Computed values

HSE run on trigonal Zr6IrSb2 (space group P31m), neutral point defect Sb_Zr (14-fold site), 27-atom supercell, referenced to the pure elements (remark: doubtful: it includes the strain energy of another functional's geometry) finished: E_f = 0.8 eV
HSE run on rhombohedral Sc2Ir3Sn2 (space group R3m), neutral point defect V_Ir (site 3 of 3), 28-atom supercell, referenced to the pure elements (remark: doubtful: it includes the strain energy of another functional's geometry) finished: E_f = 1.4 eV